double perovskite Ba₂CaIrO₆, species: O2, start: crystal by DFT-HSE06 -> energy required to liberate one O₂ molecule 3.01 eV per molecule, mass of O₂ liberated in step 1 per unit mass of starting material 4.4 %